{"formula": "a-In–Ga–Zn–O with cation ratio In:Ga:Zn = 3:1:1", "case": "In atom (with a share of the trapped electrons; neighbours O at 2.17, 2.18 and 2.19 Å; nearest metal Zn at 3.01 Å; 1.89 Å from the defect) at an O vacancy with one H 2.7 Å away (charge -1; as H on metal; the missing O was bonded to 4 In; the metals nearest to the vacant site are In at 1.9 Å, In at 2.3 Å, In at 2.6 Å, In at 2.7 Å and In at 2.8 Å)", "xc": "HSE06 on r²SCAN geometries", "remark": "such values missed their lab check, which had only other elements; a learned potential made the glass; it may ionize in a larger cell; metals trap two of the electrons, and in HSE06 such forms are almost never as stable as charge +1", "¹¹⁵In quadrupolar coupling constant C_Q [MHz]": -258, "EFG asymmetry parameter η": 0.18}
{"formula": "a-In–Ga–Zn–O with cation ratio In:Ga:Zn = 2:1:3", "case": "In atom (bonded to 5 O; 3.11 Å from the defect) at an O vacancy (charge 0; the missing O was bonded to 2 In and 1 Zn; nearest metals In at 1.7 Å, In at 2.2 Å, Zn at 2.4 Å, In at 3.0 Å and In at 3.1 Å)", "xc": "LAK on r²SCAN geometries", "remark": "such values missed their lab check, which had only other elements; a learned potential made the glass", "¹¹⁵In quadrupolar coupling constant C_Q [MHz]": -287}